DFT results

According to DFT-PBEsol, tetragonal SrRhGeSi₂ (I4mm, tetragonal) has an electron-phonon resistivity at 300 K of 30.8 uOhm cm.